HSE06 with spin-orbit coupling gives NaPbAt3 [Imm2] an overall uniaxial spin fraction at the conduction band minimum in HSE06 of 98 %, a valley splitting at the valence band maximum (HSE06) of 91 meV and a HSE06 lowest direct band gap minus fundamental band gap, both including spin–orbit coupling of 0.19 eV.